## CuO$_{3}$Sn$_{2}$ (P2$_{1}$/m, No. 11)
DFT-HSE06 results
magnetic moment: 0.16 μB/atom

## AsErPd (F$\bar{4}$3m, No. 216)
DFT-r2SCAN results
magnetic moment: 0.98 μB/atom